First-principles data

Formula, Case, Functional, Al Bader charge q (ground state) [e], Change in Al Bader charge relative to the perfect crystal [e]
α-Al2O3, "interstitial H complexed with Ga at the Al position, charge +1, atom: Al with 6 O at 1.78 to 2.17 Å, 2.1 Å from the defect", r2SCAN, 2.52, 0.00